Relaxed structures from a DFT study of Al(CH3)2 adsorbed on Al-terminated RuAl(100) precovered with 13.0 F per nm²

They can include metastable forms and reference structures, such as a clean host or a free molecule. Learned potentials proposed many of the starting structures, and made any amorphous part.

A slab (Al49C2F14H6Ru36), relaxed in rev-vdW-DF2 with the first 48 atoms held:
107
Lattice="10.7907 0 0 -4.1503 9.9606 0 0 0 27.5" pbc="T T F"
Al 0 0 6
Al 4.15 0.83 6
Al 8.3 1.66 6
Al 1.66 2.49 6
Al 5.81 3.32 6
Al -0.83 4.15 6
Al 3.32 4.98 6
Al 7.471 5.81 6
Al 0.83 6.64 6
Al 4.98 7.471 6
Al -1.66 8.3 6
Al 2.49 9.131 6
Ru 2.075 0.415 7.496
Ru 6.225 1.245 7.496
Ru -0.415 2.075 7.496
Ru 3.735 2.905 7.496
Ru 7.886 3.735 7.496
Ru 1.245 4.565 7.496
Ru 5.395 5.395 7.496
Ru -1.245 6.225 7.496
Ru 2.905 7.056 7.496
Ru 7.055 7.886 7.496
Ru 0.415 8.716 7.496
Ru 4.565 9.546 7.496
Al 0 0 8.993
Al 4.15 0.83 8.993
Al 8.3 1.66 8.993
Al 1.66 2.49 8.993
Al 5.81 3.32 8.993
Al -0.83 4.15 8.993
Al 3.32 4.98 8.993
Al 7.471 5.81 8.993
Al 0.83 6.64 8.993
Al 4.98 7.471 8.993
Al -1.66 8.3 8.993
Al 2.49 9.131 8.993
Ru 2.075 0.415 10.489
Ru 6.225 1.245 10.489
Ru -0.415 2.075 10.489
Ru 3.735 2.905 10.489
Ru 7.886 3.735 10.489
Ru 1.245 4.565 10.489
Ru 5.395 5.395 10.489
Ru -1.245 6.225 10.489
Ru 2.905 7.056 10.489
Ru 7.055 7.886 10.489
Ru 0.415 8.716 10.489
Ru 4.565 9.546 10.489
Al -0.83 4.15 11.923
Al 2.49 9.13 11.923
Al 10.755 0.024 12.001
Al 4.149 0.838 11.973
Al 8.294 1.665 11.997
Al 1.668 2.493 11.973
Al 5.84 3.301 12.005
Al 3.291 5 12.005
Al 7.463 5.808 11.973
Al 0.837 6.636 11.998
Al 4.981 7.462 11.973
Al -1.624 8.277 12.001
Ru 2.072 0.411 13.453
Ru 6.228 1.158 13.515
Ru -0.42 2.169 13.489
Ru 3.734 2.903 13.476
Ru 7.967 3.767 13.515
Ru 1.164 4.533 13.515
Ru 5.397 5.398 13.476
Ru -1.24 6.131 13.489
Ru 2.903 7.143 13.516
Ru 7.058 7.89 13.453
Ru 0.504 8.747 13.489
Ru 4.477 9.514 13.489
Al 5.824 3.311 14.843
Al 3.307 4.989 14.843
Al 10.775 0.011 14.854
Al -1.644 8.29 14.854
Al 4.07 0.853 15.049
Al 1.712 2.424 15.05
Al 7.418 5.876 15.049
Al 5.061 7.448 15.05
Al 8.318 1.648 15.055
Al 0.812 6.652 15.055
Al -0.831 4.15 15.655
Al 2.491 9.13 15.655
F 5.141 0.177 16.349
F 2.89 1.637 16.268
F 6.241 6.663 16.268
F 7.585 0.595 16.385
F 9.008 2.731 16.385
F 0.677 3.152 16.35
F 8.453 5.148 16.35
F 0.122 5.569 16.385
F 1.546 7.705 16.385
F 3.991 8.123 16.351
F 10.654 0.09 16.534
F -1.521 8.21 16.534
F 5.666 3.417 16.654
F 3.464 4.882 16.654
Al 4.566 4.149 18.002
H 4.012 1.718 18.678
H 2.543 2.696 18.695
H 6.59 5.603 18.685
H 5.121 6.58 18.682
C 3.621 2.718 18.918
C 5.515 5.579 18.916
H 3.728 2.86 20.005
H 5.416 5.434 20.003

A slab (Al49C2F14H6Ru36), relaxed in rev-vdW-DF2 with the first 48 atoms held:
107
Lattice="10.7907 0 0 -4.1503 9.9606 0 0 0 27.5" pbc="T T F"
Al 0 0 6
Al 4.15 0.83 6
Al 8.3 1.66 6
Al 1.66 2.49 6
Al 5.81 3.32 6
Al -0.83 4.15 6
Al 3.32 4.98 6
Al 7.471 5.81 6
Al 0.83 6.64 6
Al 4.98 7.471 6
Al -1.66 8.3 6
Al 2.49 9.131 6
Ru 2.075 0.415 7.496
Ru 6.225 1.245 7.496
Ru -0.415 2.075 7.496
Ru 3.735 2.905 7.496
Ru 7.886 3.735 7.496
Ru 1.245 4.565 7.496
Ru 5.395 5.395 7.496
Ru -1.245 6.225 7.496
Ru 2.905 7.056 7.496
Ru 7.055 7.886 7.496
Ru 0.415 8.716 7.496
Ru 4.565 9.546 7.496
Al 0 0 8.993
Al 4.15 0.83 8.993
Al 8.3 1.66 8.993
Al 1.66 2.49 8.993
Al 5.81 3.32 8.993
Al -0.83 4.15 8.993
Al 3.32 4.98 8.993
Al 7.471 5.81 8.993
Al 0.83 6.64 8.993
Al 4.98 7.471 8.993
Al -1.66 8.3 8.993
Al 2.49 9.131 8.993
Ru 2.075 0.415 10.489
Ru 6.225 1.245 10.489
Ru -0.415 2.075 10.489
Ru 3.735 2.905 10.489
Ru 7.886 3.735 10.489
Ru 1.245 4.565 10.489
Ru 5.395 5.395 10.489
Ru -1.245 6.225 10.489
Ru 2.905 7.056 10.489
Ru 7.055 7.886 10.489
Ru 0.415 8.716 10.489
Ru 4.565 9.546 10.489
Al -0.001 0.036 11.997
Al 4.188 0.841 11.992
Al 8.323 1.653 11.957
Al 1.651 2.529 11.992
Al 5.815 3.281 11.992
Al -0.837 4.155 11.967
Al 3.281 4.974 11.992
Al 7.458 5.774 11.986
Al 0.822 6.645 11.967
Al 4.947 7.457 11.997
Al -1.631 8.326 11.986
Al 2.505 9.113 11.957
Ru -1.263 6.237 13.443
Ru 7.062 7.881 13.422
Ru 2.092 0.451 13.45
Ru 6.337 1.171 13.526
Ru -0.444 2.142 13.531
Ru 3.739 2.902 13.514
Ru 7.918 3.67 13.49
Ru 1.157 4.624 13.527
Ru 5.369 5.366 13.45
Ru 2.832 7.057 13.531
Ru 0.488 8.711 13.49
Ru 4.556 9.552 13.47
Al 4.178 0.835 14.901
Al 1.67 2.508 14.893
Al 5.816 3.293 14.901
Al 3.308 4.965 14.892
Al 7.345 5.828 14.996
Al 5.047 7.394 14.985
Al -1.725 8.41 14.996
Al -4.054 9.928 14.986
Al -1.061 4.272 15.292
Al 0.628 6.807 15.292
Al 8.519 1.534 15.362
Al 2.691 8.977 15.362
F 0.242 5.234 16.248
F 6.204 6.62 16.236
F -2.895 9.159 16.236
F 9.823 0.527 16.327
F 7.242 0.567 16.334
F 8.465 5.295 16.286
F -0.803 7.58 16.286
F 4.121 8.16 16.327
F 9.15 2.916 16.424
F 1.657 7.862 16.424
F 4.145 0.573 16.565
F 6.044 3.422 16.566
F 1.715 2.67 16.69
F 3.174 4.865 16.689
Al 2.494 3.735 18.045
H 4.638 2.286 18.226
H 0.077 4.274 18.789
H 1.049 5.752 18.781
C 3.938 2.781 18.908
C 1.081 4.674 19.002
H 4.516 3.479 19.536
H 3.521 2.014 19.581
H 1.246 4.571 20.086

A slab (Al49C2F14H6Ru36), relaxed in rev-vdW-DF2 with the first 48 atoms held:
107
Lattice="10.7907 0 0 -4.1503 9.9606 0 0 0 27.5" pbc="T T F"
Al 0 0 6
Al 4.15 0.83 6
Al 8.3 1.66 6
Al 1.66 2.49 6
Al 5.81 3.32 6
Al -0.83 4.15 6
Al 3.32 4.98 6
Al 7.471 5.81 6
Al 0.83 6.64 6
Al 4.98 7.471 6
Al -1.66 8.3 6
Al 2.49 9.131 6
Ru 2.075 0.415 7.496
Ru 6.225 1.245 7.496
Ru -0.415 2.075 7.496
Ru 3.735 2.905 7.496
Ru 7.886 3.735 7.496
Ru 1.245 4.565 7.496
Ru 5.395 5.395 7.496
Ru -1.245 6.225 7.496
Ru 2.905 7.056 7.496
Ru 7.055 7.886 7.496
Ru 0.415 8.716 7.496
Ru 4.565 9.546 7.496
Al 0 0 8.993
Al 4.15 0.83 8.993
Al 8.3 1.66 8.993
Al 1.66 2.49 8.993
Al 5.81 3.32 8.993
Al -0.83 4.15 8.993
Al 3.32 4.98 8.993
Al 7.471 5.81 8.993
Al 0.83 6.64 8.993
Al 4.98 7.471 8.993
Al -1.66 8.3 8.993
Al 2.49 9.131 8.993
Ru 2.075 0.415 10.489
Ru 6.225 1.245 10.489
Ru -0.415 2.075 10.489
Ru 3.735 2.905 10.489
Ru 7.886 3.735 10.489
Ru 1.245 4.565 10.489
Ru 5.395 5.395 10.489
Ru -1.245 6.225 10.489
Ru 2.905 7.056 10.489
Ru 7.055 7.886 10.489
Ru 0.415 8.716 10.489
Ru 4.565 9.546 10.489
Al 2.485 9.134 11.9
Al 4.145 0.834 11.979
Al 8.303 1.666 11.988
Al 1.666 2.486 11.975
Al 5.836 3.323 12.013
Al -0.813 4.139 11.952
Al 3.319 5.012 12.002
Al 7.452 5.823 11.977
Al 0.825 6.636 11.988
Al 4.988 7.465 11.978
Al -1.653 8.276 12.013
Al 6.611 9.949 12.002
Ru 2.069 0.411 13.463
Ru 6.237 1.141 13.493
Ru -0.407 2.1 13.486
Ru 3.737 2.912 13.463
Ru 7.958 3.759 13.482
Ru 1.225 4.548 13.486
Ru 5.384 5.434 13.535
Ru -1.239 6.149 13.482
Ru 2.881 7.16 13.474
Ru 7.015 7.881 13.535
Ru 0.516 8.745 13.493
Ru 4.46 9.528 13.474
Al 10.769 0.004 14.894
Al 5.82 3.326 14.857
Al 3.308 4.999 14.894
Al 7.488 5.799 14.923
Al -1.662 8.29 14.857
Al 4.065 0.887 15.077
Al 8.327 1.754 15.079
Al 1.757 2.426 15.057
Al 0.753 6.58 15.079
Al 5.017 7.446 15.149
Al -0.595 3.993 15.366
Al 2.304 9.254 15.668
F 3.743 8.294 16.199
F 7.528 0.734 16.334
F 2.906 1.659 16.291
F 8.973 3.007 16.325
F -0.155 5.501 16.325
F 1.387 7.71 16.335
F 5.069 0.218 16.444
F 0.734 3.108 16.365
F 5.877 3.144 16.527
F -1.472 8.307 16.527
F 10.543 0.113 16.561
F 3.124 5.166 16.562
F 7.716 5.646 16.686
F 5.659 7.019 16.787
Al 6.707 6.318 18.15
H 4.843 4.578 18.481
H -3.17 8.7 18.474
C 5.754 4.87 19.023
C -3.111 7.751 19.025
H 6.38 3.969 19.112
H -2.043 7.507 19.134
H 5.466 5.175 20.041
H 7.274 7.913 20.036
